Crystal & Space group & System & Functional & Remark & Result \\
\hline
reaction Ir(CH2CHCHCH2)Cp(g) + N2H4(g) → Ir(s) + 9/2 C2H2(g) + 3 H2(g) + N2(g) & - & - & ωB97M(2) with measured sublimation enthalpies & the same calculation in ωB97M-V missed its lab check & reaction enthalpy at 298 K 7.98 eV \\
gaseous GeH2(SMe2) & - & name: (dimethyl sulfide)dihydridogermanium & binary-encounter-Bethe (BEB) theory on Hartree-Fock orbitals with an ωB97M-V threshold & not checked against measurements & electron-impact ionization rate coefficient (Maxwellian electrons, kT = 2 eV) 1e-15 m³/s; electron-impact ionization rate coefficient (Maxwellian electrons, kT = 3 eV) 5.7e-15 m³/s; electron-impact ionization rate coefficient (Maxwellian electrons, kT = 5 eV) 2.8e-14 m³/s; electron-impact ionization rate coefficient (Maxwellian electrons, kT = 10 eV) 1.2e-13 m³/s \\
AuMe3(PMe3) adsorbed on α-cristobalite SiO2(101) with 4.9 single silanols per nm² & - & molecularly adsorbed at 0.61 per nm² & r2SCAN+rVV10 & - & net Bader charge on the adsorbate 0.05 e; vacuum level shift on adsorption -0.59 eV \\
monoclinic HfO2 & P21/c, No. 14 & boron in an interstitial position (B(i)), overall spin moment 0 μB when the defect charge is -1, 1 μB when it is -2 & HISS & one charge is never the lowest (negative U); from an extrapolated curve; such values missed their lab check & relaxation energy (charge -2, from the geometry of charge -1) 1.52 eV; Huang Rhys factor (charge -2, from the geometry of charge -1) 39 \\
gaseous WO(OH)Cl2I & - & - & ωB97X-D3(BJ) & - & dipole moment 2.55 D \\
SiBrCl3(ads) → SiBrCl2(ads) + Cl(ads) on TiSi(210) (Si termination, b < c < a setting) & - & - & rev-vdW-DF2 & this method missed its lab check & activation barrier from the adsorbed reactant 0.40 eV; energy of the transition state relative to the gas-phase reactant -0.27 eV \\
O-precovered Ru(0001) (0.25 ML, hcp hollows, 2×2 overlayer) & - & reaction MoO2Cl2 → MoO2Cl* + Cl* (dissociative adsorption), 1.01 nm² surface cell & r2SCAN+rVV10 & not checked against measurements & reaction energy (from the separated reactants to the product) -2.50 eV; reaction energy (from the separated reactants to the product, at the best site found) -2.71 eV \\
zinc-blende ZnS & F-43m, No. 216 & phosphorus replacing sulfur (P(S)), ground-state structure at each charge state q & DFT (r2SCAN) & not checked against measurements & isotropic principal value of the elastic dipole (positive if it expands the crystal) (charge -1, Fermi level at the valence band top) 0.8 eV \\
ethylenediamine-promoted Si–O bond hydrolysis of the SiO2 cluster model Si(OSiH3)2F-OSiH3 in water & - & 3 additional explicit water molecules, 1 M etchant, associative mechanism & PBE0-D3(BJ)/SMD//B3LYP-D4 & this method missed its lab check & Gibbs energy of the reactant complex relative to the separated reactants (25 °C) 35.2 kJ/mol; Gibbs energy of the first transition state relative to the separated reactants (Si-O forms and H transfer, 25 °C) 45.7 kJ/mol; Gibbs energy of the first intermediate relative to the separated reactants (adduct, 25 °C) -5.0 kJ/mol; Gibbs energy of the second intermediate relative to the separated reactants (adduct, 25 °C) 15.6 kJ/mol; Gibbs energy of the third transition state relative to the separated reactants (Si-O breaks, 25 °C) 30.4 kJ/mol; Gibbs energy of the product complex relative to the separated reactants (25 °C) -1.5 kJ/mol \\
silicon nitride wet-etch step in which aqueous H3O⁺ breaks the Si-N bond of the model cluster Si(NH2)(OH)2-NHSiH3 by acid hydrolysis & - & 3 additional explicit water molecules, 1 M etchant, associative mechanism & r2SCAN-D4/SMD//B3LYP-D4 & this method missed its lab check & Gibbs energy of the reactant complex relative to the separated reactants (25 °C) -16.3 kJ/mol; Gibbs energy of the first transition state relative to the separated reactants (Si-O forms, 25 °C) 4.3 kJ/mol; Gibbs energy of the first intermediate relative to the separated reactants (adduct, 25 °C) -10.0 kJ/mol; Gibbs energy of the second intermediate relative to the separated reactants (adduct, 25 °C) -1.6 kJ/mol; Gibbs energy of the third transition state relative to the separated reactants (H transfer, 25 °C) -6.4 kJ/mol; Gibbs energy of the third intermediate relative to the separated reactants (adduct, 25 °C) -42.0 kJ/mol \\
β-Ga2O3(100) slab in vacuum (6 cation layers, bulk space group C2/m) & - & Miller indices referred to a 12.2 × 3.0 × 5.8 Å cell, 2×1 surface cell, 2 NH3 adsorbed per 35 Å² cell on each surface & one-shot HSE06 on r2SCAN+rVV10 orbitals and geometries & not checked against measurements; some molecules are loosely bound and turn easily; sensitive to the arrangement of H & change in ionisation energy from the bare film (from the bulk band edge, mean of both faces) -2.14 eV \\
Ge & Fd-3m, No. 227 & Ni_Ge at the 30° Shockley partial, Burgers vector 1/6⟨112⟩, line along ⟨110⟩, glide plane (111), core structure: glide set, with its core atoms paired along the line, one defect per 16.1 Å of line & DFT (r2SCAN) & this method missed its lab check in Si & binding energy to the dislocation (positive if they attract, Fermi level 0.09 eV above the valence band) 0.78 eV; binding energy to the dislocation (positive if they attract, Fermi level 0.23 eV above the valence band) 0.79 eV \\
decomposition CH3CH2CH2CH* → CH3CH2CH2C* + H* over Al-terminated γ-TiAl(110) & - & - & RPBE//rev-vdW-DF2 & - & activation barrier from the adsorbed reactant 0.47 eV \\
amorphous In-Ga oxide (In:Ga = 1:1) & - & In atom (with a share of the trapped electrons; neighbours O at 2.10, 2.10 and 2.20 Å; nearest metal Ga at 2.60 Å; 2.92 Å from the defect) at interstitial H (charge -1; as a hydroxyl; nearest metals Ga at 2.5 Å, In at 2.6 Å, In at 2.8 Å, In at 2.9 Å and In at 3.0 Å) & HSE06 ΔSCF on r2SCAN geometries & not checked against measurements; a learned potential made the glass; metals trap two of the electrons, and in HSE06 such forms are almost never as stable as charge +1; includes a lasting rearrangement of the glass; without the cell's charged background, about 0.2 eV higher per unit of positive charge & core-level In 3d binding-energy shift (relative to its element's mean in the defect-free film) -0.61 eV \\
O vacancy with added F near the interface of SiO2 on the polar faces of 4H-SiC & - & 0.9 Å deep in amorphous SiO2 measured from interface 1, SiO2 on the (0001) Si face of 4H-SiC & hybrid DFT (HSE06) & one site in one model; the passivant doesn't stay bonded at the defect; not checked against measurements & binding energy (positive if bound) relative to a free F atom (Fermi level at the CBM of 4H-SiC) 4.26 eV \\
a free-standing (11-20) film of 12 cation layers cut from wurtzite (P63mc) AlN & - & bare & r2SCAN+rVV10 & not checked against measurements; the k-mesh can miss a band edge & electron affinity (from the bulk band edge, mean of both faces) 1.31 eV \\